Calculated properties

At the r²SCAN+rVV10 level, Ag2 Rb2 Si1 Te4 (Ibam, No. 72) shows a total (electronic + ionic) dielectric constant of 10.0.
According to DFT-PBE, Ti2NiAl3 (P63/mmc) has a crystallographic density Dx of 4.34 g/cm³, an E_compound − E_competing phases of 23 meV/atom, an E_coh per atom of 4.75 eV atom⁻¹ and a DOS at EF of 0.89 per eV per atom.